crystal; space group; functional; result
orthorhombic La2AgZn; Pmm2, no. 25; r2SCAN; "imaginary part of the interband dielectric function at 3 eV 8.2; imaginary part of the interband dielectric function at 5 eV 5.1"
monoclinic Zr3Fe5P4; Pm, no. 6; r2SCAN; "⟨V_Bader⟩(Zr) 12.9 Å3; ⟨V_Bader⟩(Fe) 11.6 Å3; ⟨V_Bader⟩(P) 16.9 Å3"